transition-state theory on optB88-vdW//r2SCAN+rVV10 predicts that pentakis(dimethylamido)tantalum adsorbed on a full inhibitor layer of (dimethylamino)trimethylsilane (bound by SiMe3(NMe2) + H* → SiC3H9* + C2H7N; 2.8 per nm²), less one molecule per cell, on amorphous SiO2 with 4.1 OH per nm² (1.45 nm² cell) (remark: not checked against measurements; one patch of a glass that a learned potential made; the slab has a lower form; with estimated vibrations) has a log10 of the first-order rate constant for molecular desorption in s⁻¹ at 150 °C of 9.1, a log10 of the first-order rate constant for molecular desorption in s⁻¹ at 250 °C of 11.1 and a log10 of the first-order rate constant for molecular desorption in s⁻¹ at 350 °C of 12.5.
transition-state theory on rev-vdW-DF2//r2SCAN+rVV10 predicts that dichlorobis(cyclopentadienyl)hafnium adsorbed on a full inhibitor layer of butanethiol (bound by BuSH → C4H9S* + ½ H2; 5.7 per nm²), less one molecule per cell, on bare Ru(0001) surface (1.57 nm² supercell) (remark: not checked against measurements; with estimated vibrations) has a log10 of the first-order rate constant for molecular desorption in s⁻¹ at 150 °C of 12.5.